Cu2CdSnTeS3 [Cm]
functional: HSE06 hybrid DFT
remark: doubtful: it includes the strain energy of another functional's geometry
enthalpy of mixing ΔH_mix from the I-42m end members Cu2CdSnTe4 and Cu2CdSnS4: 27.82 meV atom⁻¹